NiAu6 intermetallic [C2/m, No. 12] / r2SCAN meta-GGA / average atomic basin volume of nickel from Bader analysis: 11.7 Å^3 / average atomic basin volume of gold from Bader analysis: 17.6 Å^3
Cd2NpMoO8 (cadmium neptunium molybdenum oxide) [Cmmm, No. 65] / r²SCAN+U / average atomic basin volume of cadmium from Bader analysis: 13.9 Å^3 / average atomic basin volume of neptunium from Bader analysis: 14.6 Å^3 / average atomic basin volume of molybdenum from Bader analysis: 8.7 Å^3 / average atomic basin volume of oxygen from Bader analysis: 13.6 Å^3
Ag2Au3Zn4 [C2/m] / r2SCAN meta-GGA / average atomic basin volume of silver from Bader analysis: 16.6 Å^3 / average atomic basin volume of gold from Bader analysis: 20.4 Å^3 / average atomic basin volume of zinc from Bader analysis: 12.1 Å^3
Cs2CaF4 (cesium calcium fluoride) [I4/mmm, No. 139] / r2SCAN meta-GGA / average atomic basin volume of cesium from Bader analysis: 35.3 Å^3 / average atomic basin volume of calcium from Bader analysis: 11.3 Å^3 / average atomic basin volume of fluorine from Bader analysis: 16.8 Å^3
Ba2InGa intermetallic [P4/mmm, No. 123] / r2SCAN meta-GGA / average atomic basin volume of barium from Bader analysis: 30.9 Å^3 / average atomic basin volume of indium from Bader analysis: 45.6 Å^3 / average atomic basin volume of gallium from Bader analysis: 40.5 Å^3
V3Fe3Al2 intermetallic [R3m, No. 160] / r2SCAN meta-GGA / average atomic basin volume of vanadium from Bader analysis: 10.8 Å^3 / average atomic basin volume of iron from Bader analysis: 16.8 Å^3 / average atomic basin volume of aluminum from Bader analysis: 6.8 Å^3
Cs2InAs (cesium indium arsenide) [Amm2, No. 38] / r²SCAN+rVV10 / average atomic basin volume of cesium from Bader analysis: 43.0 Å^3 / average atomic basin volume of indium from Bader analysis: 40.7 Å^3 / average atomic basin volume of arsenic from Bader analysis: 43.9 Å^3
Ba6OSe3S2 [C2/m] / r²SCAN+rVV10 / average atomic basin volume of barium from Bader analysis: 27.9 Å^3 / average atomic basin volume of oxygen from Bader analysis: 23.3 Å^3 / average atomic basin volume of selenium from Bader analysis: 41.3 Å^3 / average atomic basin volume of sulfur from Bader analysis: 36.1 Å^3
Sc4GeC2 [Cmcm, No. 63] / r2SCAN meta-GGA / average atomic basin volume of scandium from Bader analysis: 11.3 Å^3 / average atomic basin volume of germanium from Bader analysis: 31.1 Å^3 / average atomic basin volume of carbon from Bader analysis: 18.7 Å^3
Pu(HSO4)2(SO4) [P-1, No. 2] / r²SCAN+U / average atomic basin volume of plutonium from Bader analysis: 14.8 Å^3 / average atomic basin volume of hydrogen from Bader analysis: 1.5 Å^3 / average atomic basin volume of sulfur from Bader analysis: 3.4 Å^3 / average atomic basin volume of oxygen from Bader analysis: 14.9 Å^3
SrCaYBiO6 [P-1, No. 2] / r2SCAN meta-GGA / average atomic basin volume of strontium from Bader analysis: 16.3 Å^3 / average atomic basin volume of calcium from Bader analysis: 12.6 Å^3 / average atomic basin volume of yttrium from Bader analysis: 12.2 Å^3 / average atomic basin volume of bismuth from Bader analysis: 12.3 Å^3 / average atomic basin volume of oxygen from Bader analysis: 15.0 Å^3
Sc5Al2Te2 [Cmce] / r2SCAN meta-GGA / average atomic basin volume of scandium from Bader analysis: 13.3 Å^3 / average atomic basin volume of aluminum from Bader analysis: 30.9 Å^3 / average atomic basin volume of tellurium from Bader analysis: 38.4 Å^3
Cs4RbF6 [R-3c] / r2SCAN meta-GGA / average atomic basin volume of cesium from Bader analysis: 35.6 Å^3 / average atomic basin volume of rubidium from Bader analysis: 22.1 Å^3 / average atomic basin volume of fluorine from Bader analysis: 18.2 Å^3
Sr3Pd2Al4 intermetallic [C2/m, No. 12] / r2SCAN meta-GGA / average atomic basin volume of strontium from Bader analysis: 21.2 Å^3 / average atomic basin volume of palladium from Bader analysis: 37.2 Å^3 / average atomic basin volume of aluminum from Bader analysis: 23.0 Å^3
Ba2Ag6Zn3 intermetallic [P-62m, No. 189] / r2SCAN meta-GGA / average atomic basin volume of barium from Bader analysis: 27.3 Å^3 / average atomic basin volume of silver from Bader analysis: 23.8 Å^3 / average atomic basin volume of zinc from Bader analysis: 19.6 Å^3
MoPt2Au intermetallic [P4/mmm, No. 123] / r2SCAN meta-GGA / average atomic basin volume of molybdenum from Bader analysis: 12.4 Å^3 / average atomic basin volume of platinum from Bader analysis: 16.9 Å^3 / average atomic basin volume of gold from Bader analysis: 16.9 Å^3
Li2PuSbS4 [P2/m, No. 10] / r2SCAN meta-GGA / average atomic basin volume of lithium from Bader analysis: 4.0 Å^3 / average atomic basin volume of plutonium from Bader analysis: 20.0 Å^3 / average atomic basin volume of antimony from Bader analysis: 19.8 Å^3 / average atomic basin volume of sulfur from Bader analysis: 30.1 Å^3
EuCo3O6 (europium cobalt oxide) [C2/m, No. 12] / r²SCAN+U / average atomic basin volume of europium from Bader analysis: 16.5 Å^3 / average atomic basin volume of cobalt from Bader analysis: 7.1 Å^3 / average atomic basin volume of oxygen from Bader analysis: 12.2 Å^3
Hf4ZnC2P [P-6m2, No. 187] / r2SCAN meta-GGA / average atomic basin volume of hafnium from Bader analysis: 13.1 Å^3 / average atomic basin volume of zinc from Bader analysis: 23.9 Å^3 / average atomic basin volume of carbon from Bader analysis: 14.4 Å^3 / average atomic basin volume of phosphorus from Bader analysis: 20.6 Å^3
FeGeAsO [Pmc21, No. 26] / r2SCAN meta-GGA / average atomic basin volume of iron from Bader analysis: 12.6 Å^3 / average atomic basin volume of germanium from Bader analysis: 19.7 Å^3 / average atomic basin volume of arsenic from Bader analysis: 25.3 Å^3 / average atomic basin volume of oxygen from Bader analysis: 13.9 Å^3
TiPt6Cu5 intermetallic [Cmmm, No. 65] / r2SCAN meta-GGA / average atomic basin volume of titanium from Bader analysis: 8.5 Å^3 / average atomic basin volume of platinum from Bader analysis: 17.4 Å^3 / average atomic basin volume of copper from Bader analysis: 10.3 Å^3
KMnOsO6 (potassium manganese osmium oxide) [P312, No. 149] / r2SCAN meta-GGA / average atomic basin volume of potassium from Bader analysis: 20.7 Å^3 / average atomic basin volume of manganese from Bader analysis: 6.6 Å^3 / average atomic basin volume of osmium from Bader analysis: 9.7 Å^3 / average atomic basin volume of oxygen from Bader analysis: 15.1 Å^3
monoclinic K2TeCl6 / r²SCAN+rVV10 / average atomic basin volume of potassium from Bader analysis: 21.4 Å^3 / average atomic basin volume of tellurium from Bader analysis: 16.9 Å^3 / average atomic basin volume of chlorine from Bader analysis: 32.6 Å^3
La3Pd2Zn9 [Immm] / r2SCAN meta-GGA / average atomic basin volume of lanthanum from Bader analysis: 22.3 Å^3 / average atomic basin volume of palladium from Bader analysis: 21.4 Å^3 / average atomic basin volume of zinc from Bader analysis: 17.5 Å^3
PtGeSe4 [C2/m, No. 12] / r²SCAN+rVV10 / average atomic basin volume of platinum from Bader analysis: 17.3 Å^3 / average atomic basin volume of germanium from Bader analysis: 13.1 Å^3 / average atomic basin volume of selenium from Bader analysis: 25.8 Å^3
LaRuIn [Pnma] / r2SCAN meta-GGA / average atomic basin volume of lanthanum from Bader analysis: 22.3 Å^3 / average atomic basin volume of ruthenium from Bader analysis: 24.3 Å^3 / average atomic basin volume of indium from Bader analysis: 22.2 Å^3
MgNi2As2 [C2/m] / r2SCAN meta-GGA / average atomic basin volume of magnesium from Bader analysis: 6.8 Å^3 / average atomic basin volume of nickel from Bader analysis: 14.2 Å^3 / average atomic basin volume of arsenic from Bader analysis: 20.8 Å^3
Ba3SrCl8 (barium strontium chloride) [I4/mmm, No. 139] / r²SCAN+rVV10 / average atomic basin volume of barium from Bader analysis: 26.2 Å^3 / average atomic basin volume of strontium from Bader analysis: 19.2 Å^3 / average atomic basin volume of chlorine from Bader analysis: 32.7 Å^3
In8SbAs7 [F-43m, No. 216] / r²SCAN+rVV10 / average atomic basin volume of indium from Bader analysis: 24.0 Å^3 / average atomic basin volume of antimony from Bader analysis: 38.6 Å^3 / average atomic basin volume of arsenic from Bader analysis: 33.2 Å^3
Cs2RbIF6 [P-1] / r2SCAN meta-GGA / average atomic basin volume of cesium from Bader analysis: 35.5 Å^3 / average atomic basin volume of rubidium from Bader analysis: 26.8 Å^3 / average atomic basin volume of iodine from Bader analysis: 26.6 Å^3 / average atomic basin volume of fluorine from Bader analysis: 17.8 Å^3
LaAgGa [C2/m] / r2SCAN meta-GGA / average atomic basin volume of lanthanum from Bader analysis: 23.7 Å^3 / average atomic basin volume of silver from Bader analysis: 24.9 Å^3 / average atomic basin volume of gallium from Bader analysis: 23.2 Å^3
C14 Laves phase Na2Ba [P63/mmc] / r2SCAN meta-GGA / average atomic basin volume of sodium from Bader analysis: 29.1 Å^3 / average atomic basin volume of barium from Bader analysis: 76.1 Å^3